Calculated properties

NbSSe, two-dimensional crystal, +3% in-plane uniaxial strain perpendicular to the shortest lattice vector; DFT (LDA) (remark: doubtful); work function φ: 5.91 eV
Hf$_4$MoSe$_{10}$, two-dimensional crystal; DFT (PBEsol); work function φ: 5.41 eV
VSn3S8, sheet, +0.75% biaxial strain in its plane; DFT (PBEsol) (remark: doubtful: the cells may be in different spin or electronic states, so their differences needn't come from the stated change); work function φ: 6.29 eV
Nb$_3$S$_5$Se, two-dimensional crystal; DFT (PBE) (remark: doubtful); work function φ: 5.80 eV
TaMoSe$_4$, two-dimensional crystal; DFT (PBEsol); work function φ: 5.47 eV
ZrSeTe, sheet; DFT (PBE) (remark: doubtful); work function φ: 4.93 eV
MoSeTe, two-dimensional crystal; DFT (PBE); work function φ: 4.57 eV
SnCuO$_2$, two-dimensional crystal, +4.5% in-plane uniaxial strain perpendicular to the shortest lattice vector; DFT (PBE) (remark: doubtful); work function φ: 5.17 eV
MoReS$_4$, two-dimensional crystal; DFT (r2SCAN); work function φ: 4.64 eV
TaSSe, two-dimensional crystal; DFT (PBEsol) (remark: doubtful); work function φ: 5.55 eV
TaMoS$_4$, two-dimensional crystal; DFT (r2SCAN); work function φ: 6.09 eV
WSeTe, two-dimensional crystal, uniaxial strain of +6% parallel to the shortest primitive vector, no Poisson relaxation; vdW-DF2; work function φ: 5.29 eV
ZrTiTe4, sheet, +1.2% biaxial strain in its plane; r2SCAN+D3(BJ)-ATM; work function φ: 4.95 eV
TaWS4, sheet, +3% biaxial strain in its plane; DFT (PBEsol); work function φ: 5.97 eV
TaSe2, sheet, +1.5% uniaxial strain along a shortest lattice vector; DFT (LDA); work function φ: 5.67 eV
HfMoTe4, sheet, +1.6% biaxial strain in its plane; DFT (PBEsol); work function φ: 5.23 eV
WHfSTe$_3$, two-dimensional crystal, with the lattice vectors of WMoSTe$_3$; DFT (PBEsol) (remark: doubtful); work function φ: 4.70 eV
CoClI, sheet; DFT (PBEsol) (remark: doubtful); work function φ: 5.79 eV
PdTa2Se5, sheet; DFT (LDA) (remark: doubtful); work function φ: 5.26 eV
ZrSnSe$_2$Te$_2$, two-dimensional crystal; DFT (PBE) (remark: doubtful); work function φ: 5.31 eV
PdTa$_2$S$_3$Se$_3$, two-dimensional crystal, +4.8% in-plane uniaxial strain perpendicular to the shortest lattice vector; DFT (PBEsol); work function φ: 5.47 eV
WTe$_2$, two-dimensional crystal, +4% in-plane uniaxial strain perpendicular to the shortest lattice vector; DFT (PBE); work function φ: 4.37 eV
ReSSe, two-dimensional crystal; PW91 (remark: doubtful); work function φ: 4.34 eV
NbWS$_4$, two-dimensional crystal, with the lattice vectors of NbWSe$_4$; DFT (PBE); work function φ: 6.03 eV
In2Sb2SeS2Te3, sheet, on the lattice of Bi2Sb2SeS2Te3; DFT (LDA); work function φ: 5.61 eV
TiSnS$_4$, two-dimensional crystal; DFT (PBE) (remark: doubtful); work function φ: 6.60 eV
ZrVS$_2$Se$_2$, two-dimensional crystal; DFT (PBEsol); work function φ: 5.48 eV
Zr$_2$MoTiSe$_8$, two-dimensional crystal; WC; work function φ: 5.17 eV
SbNbTe$_4$, two-dimensional crystal, uniaxially strained in-plane by +3%, normal to a shortest lattice vector, remaining dimensions unchanged; DFT (PBEsol); work function φ: 4.50 eV
ordered TiS$_{0.25}$Se$_{1.75}$, two-dimensional crystal; DFT (r2SCAN); work function φ: 5.45 eV
CrPTe$_4$, two-dimensional crystal; DFT (PBE); work function φ: 4.82 eV
TaMoTe$_4$, two-dimensional crystal; DFT (PBEsol); work function φ: 4.81 eV